Calculated properties

Compound, Space group, Method, Result
La₂RuAuIn intermetallic, P2₁/m, r²SCAN, D(EF) with spin-orbit interaction 0.55 per eV per atom
Rb₆PbF₁₂ (rubidium lead fluoride), R3̄, r²SCAN, D(EF) with spin-orbit interaction 0.77 per eV per atom
MnUTe₃ (manganese uranium telluride), Cmcm, r2SCAN+rVV10, D(EF) with spin-orbit interaction 0.53 per eV per atom
Sc₅Pt intermetallic, C2/m, r²SCAN, D(EF) with spin-orbit interaction 0.80 per eV per atom; cohesive energy per atom with spin-orbit coupling (SOC) 4.63 eV/atom
Ni₁₃Ir₃ intermetallic, Amm2, r²SCAN, D(EF) with spin-orbit interaction 1.21 per eV per atom; cohesive energy per atom with spin-orbit coupling (SOC) 4.89 eV/atom
Mn2PdAu, Pmmm, r²SCAN, D(EF) with spin-orbit interaction 0.34 per eV per atom
ScHfTi intermetallic, P6̄m2, r²SCAN, D(EF) with spin-orbit interaction 0.81 per eV per atom; cohesive energy per atom with spin-orbit coupling (SOC) 4.84 eV/atom
TaPtAl, I4mm, r²SCAN, D(EF) with spin-orbit interaction 0.33 per eV per atom; cohesive energy per atom with spin-orbit coupling (SOC) 6.13 eV/atom
Co2Rh5Ir3, C2/m, r²SCAN, D(EF) with spin-orbit interaction 1.11 per eV per atom; cohesive energy per atom with spin-orbit coupling (SOC) 5.46 eV/atom
La₅PtSe₄ (lanthanum platinum selenide), I4/mmm, r2SCAN+rVV10, D(EF) with spin-orbit interaction 0.54 per eV per atom
Ca₂Ir₂P (calcium iridium phosphide), C2/c, r²SCAN, D(EF) with spin-orbit interaction 0.30 per eV per atom; cohesive energy per atom with spin-orbit coupling (SOC) 4.90 eV/atom
Ba₃Fe₂PtO₉ (barium iron platinum oxide), P3̄m1, r2SCAN+U, D(EF) with spin-orbit interaction 0.23 per eV per atom
BaNi₄Sb₁₂ (barium nickel antimonide), Im3̄, r²SCAN, D(EF) with spin-orbit interaction 0.68 per eV per atom
Hf₄AlAsN₂, P6̄m2, r²SCAN, D(EF) with spin-orbit interaction 0.30 per eV per atom
TiVBi intermetallic, I4/mmm, r2SCAN+rVV10, D(EF) with spin-orbit interaction 0.81 per eV per atom
Mo₆PtGa intermetallic, Pm3̄, r²SCAN, D(EF) with spin-orbit interaction 0.61 per eV per atom